Simulation summary

We ran r2SCAN on BaCaAu2Ge2 [P-3m1, No. 164] and found that its Im ε_inter at ħω = 3 eV is 9.8 and its Im ε_inter at ħω = 5 eV is 6.1. When La2Y3S4 [C2/m, No. 12] is calculated with r2SCAN, the Im ε_inter at ħω = 0.5 eV is 56, the Im ε_inter at ħω = 0.75 eV is 32, the Im ε_inter at ħω = 1 eV is 27, the Im ε_inter at ħω = 1.25 eV is 19, the Im ε_inter at ħω = 1.5 eV is 14 and the Im ε_inter at ħω = 2 eV is 5.7. We ran r2SCAN on BaAg5In2 [Immm, No. 71] and found that its Im ε_inter at ħω = 0.5 eV is 62, its Im ε_inter at ħω = 0.75 eV is 36, its Im ε_inter at ħω = 1 eV is 33, its Im ε_inter at ħω = 1.25 eV is 33, its Im ε_inter at ħω = 1.5 eV is 26 and its Im ε_inter at ħω = 2 eV is 12. When V [Pmma, No. 51] is calculated with r2SCAN, the Im ε_inter at ħω = 0.5 eV is 81, the Im ε_inter at ħω = 0.75 eV is 48, the Im ε_inter at ħω = 1 eV is 28, the Im ε_inter at ħω = 1.25 eV is 21, the Im ε_inter at ħω = 1.5 eV is 23 and the Im ε_inter at ħω = 2 eV is 26. We ran r2SCAN+rVV10 on Y4SiTeSe2 [P2/m, No. 10] and found that its Im ε_inter at ħω = 0.5 eV is 10, its Im ε_inter at ħω = 0.75 eV is 5.9, its Im ε_inter at ħω = 1 eV is 6.5, its Im ε_inter at ħω = 1.25 eV is 6.8, its Im ε_inter at ħω = 1.5 eV is 5.9 and its Im ε_inter at ħω = 2 eV is 7.5. We ran r2SCAN on SnNb3Se6 [P6322] and found that its Im ε_inter at ħω = 0.5 eV is 1.9, its Im ε_inter at ħω = 0.75 eV is 1.7, its Im ε_inter at ħω = 1 eV is 1.8, its Im ε_inter at ħω = 1.25 eV is 1.6, its Im ε_inter at ħω = 1.5 eV is 4.3 and its Im ε_inter at ħω = 2 eV is 9.5. We ran r2SCAN on MgZr2Ga [P4/mmm, No. 123] and found that its Im ε_inter at ħω = 3 eV is 13 and its Im ε_inter at ħω = 5 eV is 8.5. When Sc2AgAu2Zn3 [P-4m2, No. 115] is calculated with r2SCAN, the Im ε_inter at ħω = 3 eV is 9.8 and the Im ε_inter at ħω = 5 eV is 9.5. When Nb2ZnC [P63/mmc, No. 194] is calculated with r2SCAN, the Im ε_inter at ħω = 3 eV is 21 and the Im ε_inter at ħω = 5 eV is 7.9. We ran r2SCAN on Y2NbRu3 [Cmmm, No. 65] and found that its Im ε_inter at ħω = 0.5 eV is 34, its Im ε_inter at ħω = 0.75 eV is 28, its Im ε_inter at ħω = 1 eV is 27, its Im ε_inter at ħω = 1.25 eV is 26, its Im ε_inter at ħω = 1.5 eV is 28 and its Im ε_inter at ħω = 2 eV is 21. We ran r2SCAN on HfPtCu [Cmcm, No. 63] and found that its Im ε_inter at ħω = 0.5 eV is 36, its Im ε_inter at ħω = 0.75 eV is 32, its Im ε_inter at ħω = 1 eV is 32, its Im ε_inter at ħω = 1.25 eV is 27, its Im ε_inter at ħω = 1.5 eV is 25 and its Im ε_inter at ħω = 2 eV is 13. We ran r2SCAN on CaCuAlSi2 [I-4m2] and found that its Im ε_inter at ħω = 0.5 eV is 18, its Im ε_inter at ħω = 0.75 eV is 12, its Im ε_inter at ħω = 1 eV is 13, its Im ε_inter at ħω = 1.25 eV is 12, its Im ε_inter at ħω = 1.5 eV is 12 and its Im ε_inter at ħω = 2 eV is 18.